| compound | symmetry | functional | mean nearest-neighbor distance dNN(S) [angstrom] |
|---|---|---|---|
| monoclinic Rb2N2O3S3 | No. 6 | DFT (PBEsol) | 1.704 |
| orthorhombic VTl3Se2S2 | No. 42 | DFT (PBEsol) | 2.136 |
| monoclinic Na3BS3 | No. 15 | r2SCAN meta-GGA | 1.840 |
| triclinic Zn2Ag4Si2S7O | No. 1 | r2SCAN meta-GGA | 2.139 |
| monoclinic ordered Sb2S1.5Te1.5 | No. 8 | DFT (PBEsol) | 2.538 |